Calculated properties

1. Ba$_{2}$SnPbAs$_{2}$I$_{2}$ (#25), SL with (m, n) = (1, 1): DFT (PBE) average distance from Sn to its 2 nearest neighbors 2.774 Å